Computed values

r2SCAN ΔSCF gives an In atom (neighbours O at 2.01, 2.18, 2.19, 2.31 and 2.34 Å; H at 1.86 Å; nearest metal In at 3.12 Å; 1.86 Å from the defect) at an O vacancy holding one H (charge +1; as H on metal; the missing O was bonded to 3 In and 1 Ga; nearest metals In at 2.0 Å, In at 2.1 Å, Ga at 2.1 Å, In at 2.7 Å and Ga at 3.7 Å) in amorphous ternary oxide containing indium and gallium in a mole ratio of 3 to 1 (remark: not checked against measurements; a learned potential made the glass; without the cell's charged background, about 0.2 eV higher per unit of positive charge) an In 3d XPS binding energy shift vs. the mean over In atoms in the defect-free film of -0.05 eV.
PBEsol ΔSCF on r2SCAN geometries predicts that the point defect Y$_\text{In}$ in ZB InP (charge 0, atom: In with 4 P at 2.55 to 2.56 Å, 4.2 Å from the defect) (remark: such values missed their lab check, which had only other elements; one k-point can split like atoms by about 0.3 eV) has an In 3d core-level shift (CLS) referenced to the ideal bulk crystal of 0.01 eV.
PBEsol ΔSCF on r2SCAN geometries gives the point defect Be$_\text{Ga}$ in CuAu-I ordered InGaAs$_{2}$ (space group P-4m2) (In and Ga in alternate (001) planes (the real alloy is mostly random), charge -1, atom: In with 4 As at 2.61 to 2.64 Å, 4.1 Å from the defect) (remark: such values missed their lab check, which had only other elements; one k-point can split like atoms by about 0.3 eV) an In 3d core-level shift (CLS) referenced to the ideal bulk crystal of -0.23 eV.
HSE06 ΔSCF on r2SCAN geometries gives an In atom (with a share of the trapped electrons; neighbours O at 2.18, 2.19 and 2.36 Å; nearest metal Zn at 3.01 Å; 2.35 Å from the defect) at an O vacancy holding one H (charge -1; as H on metal; the missing O was bonded to 4 In; nearest metals In at 1.9 Å, In at 2.1 Å, In at 2.4 Å, In at 2.9 Å and Ga at 3.5 Å) in amorphous In-Ga-Zn oxide (In:Ga:Zn = 3:2:1) (remark: not checked against measurements; a learned potential made the glass; it may ionize in a larger cell; metals trap two of the electrons, and in HSE06 such forms are almost never as stable as charge +1; without the cell's charged background, about 0.2 eV higher per unit of positive charge) an In 3d XPS binding energy shift vs. the mean over In atoms in the defect-free film of -1.13 eV.
LAK ΔSCF on r2SCAN geometries predicts that an In atom (neighbours O at 2.02, 2.05, 2.07 and 2.16 Å; nearest metal Zn at 2.84 Å; 2.59 Å from the defect) at an O vacancy (charge +2; the missing O was bonded to 3 In and 1 Zn; nearest metals In at 2.5 Å, In at 2.6 Å, Zn at 2.7 Å, In at 2.9 Å and In at 3.4 Å) in amorphous In-Ga-Zn oxide (In:Ga:Zn = 3:1:1) (remark: not checked against measurements; a learned potential made the glass; without the cell's charged background, about 0.2 eV higher per unit of positive charge) has an In 3d XPS binding energy shift vs. the mean over In atoms in the defect-free film of 0.50 eV.
LAK ΔSCF on r2SCAN geometries predicts that an In atom (neighbours O at 2.05, 2.07, 2.16, 2.19 and 2.29 Å; nearest metal In at 3.16 Å; 1.97 Å from the defect) at an O vacancy (charge +2; the missing O was bonded to 4 In; nearest metals In at 2.0 Å, In at 2.3 Å, In at 2.5 Å, In at 2.6 Å and In at 3.1 Å) in amorphous oxide with a metal composition of In:Ga:Zn = 4:1:1 (remark: not checked against measurements; a learned potential made the glass; includes a lasting rearrangement of the glass; without the cell's charged background, about 0.2 eV higher per unit of positive charge) has an In 3d XPS binding energy shift vs. the mean over In atoms in the defect-free film of 0.33 eV.
LAK ΔSCF on r2SCAN geometries gives an In atom (neighbours O at 1.99, 2.04, 2.08 and 2.14 Å; nearest metal Ga at 3.19 Å; 2.4 Å from the defect) at an O vacancy (charge +2; the missing O was bonded to 2 In and 1 Ga; nearest metals Ga at 2.1 Å, In at 2.3 Å, In at 2.4 Å, In at 3.4 Å and In at 3.6 Å) in amorphous In-Ga oxide (In:Ga = 2:1) (remark: not checked against measurements; a learned potential made the glass; without the cell's charged background, about 0.2 eV higher per unit of positive charge) an In 3d XPS binding energy shift vs. the mean over In atoms in the defect-free film of 0.16 eV.
LAK ΔSCF on r2SCAN geometries predicts that an In atom (neighbours O at 2.07, 2.16, 2.18, 2.20, 2.27 and 2.45 Å; nearest metal In at 3.12 Å) in amorphous In-Zn oxide (In:Zn = 2:1) (defect-free, quenched sample 3) (remark: not checked against measurements; a learned potential made the glass) has an In 3d XPS binding energy shift vs. the mean over In atoms in the defect-free film of -0.32 eV.
LAK ΔSCF on r2SCAN geometries gives a random atom in amorphous oxide with a metal composition of In:Ga:Zn = 2:3:1 (defect-free) (remark: not checked against measurements; a learned potential made the glass) an average In 3d binding energy shift of 16 sites with respect to the In average in the defect-free film of -0.09 eV, a XPS binding-energy shift of In 3d from the indium average in the defect-free film (lowest value among 16 sites) of -0.65 eV, a shift in In 3d core-electron binding energy (ΔCEBE) from the In average of the film without defects, maximum of 16 sites of 0.32 eV, a 1-standard-deviation spread of the In 3d XPS chemical shift over 16 sites of 0.26 eV, a ΔE$_{B}$(In 3d) relative to the In average in the defect-free film (mean of the 4 sites coordinated to 5 O) of -0.17 eV and a ΔE$_{B}$(In 3d) relative to the In average in the defect-free film (mean of the 12 sites coordinated to 6 O) of -0.07 eV.
LAK ΔSCF on r2SCAN geometries gives a random atom in amorphous oxide with a metal composition of In:Ga:Zn = 1:4:1 (defect-free) (remark: not checked against measurements; a learned potential made the glass) a shift in In 3d core-electron binding energy (ΔCEBE) from the In average of the film without defects, maximum of 16 sites of 0.64 eV, a 1-standard-deviation spread of the In 3d XPS chemical shift over 16 sites of 0.33 eV, a ΔE$_{B}$(In 3d) relative to the In average in the defect-free film (mean of the 6 sites coordinated to 5 O) of -0.01 eV, a ΔE$_{B}$(In 3d) relative to the In average in the defect-free film (mean of the 8 sites coordinated to 6 O) of -0.10 eV, an average O 1s binding energy shift of 64 sites with respect to the O average in the defect-free film of -0.05 eV and a XPS binding-energy shift of O 1s from the oxygen average in the defect-free film (lowest value among 64 sites) of -1.02 eV.
LAK ΔSCF on r2SCAN geometries predicts that an In atom (neighbours O at 2.02, 2.07, 2.26 and 2.27 Å; H at 1.79 Å; nearest metal Zn at 3.31 Å; 1.79 Å from the defect) at an O vacancy holding two H (charge +2; as one H on metal and a hydroxyl; the missing O was bonded to 2 In, 1 Ga and 1 Zn; nearest metals In at 2.2 Å, Zn at 2.2 Å, In at 2.3 Å, Ga at 2.3 Å and In at 3.4 Å) in amorphous In-Ga-Zn oxide (In:Ga:Zn = 5:1:3) (remark: not checked against measurements; a learned potential made the glass; without the cell's charged background, about 0.2 eV higher per unit of positive charge) has an In 3d XPS binding energy shift vs. the mean over In atoms in the defect-free film of 0.13 eV.
LAK ΔSCF on r2SCAN geometries gives an In atom (with a share of the trapped electrons; neighbours O at 2.07, 2.15, 2.26, 2.33 and 2.37 Å; nearest metal In at 2.89 Å; 4.11 Å from the defect) at interstitial H (charge -1; as a hydroxyl; nearest metals In at 2.5 Å, In at 2.5 Å, In at 2.6 Å, In at 2.9 Å and In at 2.9 Å) in amorphous ternary oxide containing indium and zinc in a mole ratio of 5 to 1 (remark: not checked against measurements; a learned potential made the glass; the structure isn't a minimum in HSE06; it may ionize in a larger cell; metals trap two of the electrons, and in HSE06 such forms are almost never as stable as charge +1; includes a lasting rearrangement of the glass; without the cell's charged background, about 0.2 eV higher per unit of positive charge) an In 3d XPS binding energy shift vs. the mean over In atoms in the defect-free film of -0.52 eV.